According to AMSET without the carriers' screening of phonons (r²SCAN's bands fitted to HSE06's, with spin-orbit coupling), TiGe2O6 in C2/c has a share of polar phonons in the pure crystal's scattering of holes at 900 K of 99 %, a ratio of the best axis's peak power factor with holes at 900 K by AMSET to the worst axis's at that doping of 1.8, a peak power factor with holes at 900 K by AMSET along the best axis of 2.3 μW/(cm K²), a conductivity with 10¹⁹ holes per cm³ at 900 K by AMSET of 0.00 S/cm and a mobility with 10¹⁹ holes per cm³ at 900 K by AMSET of 0.0 cm²/(V s).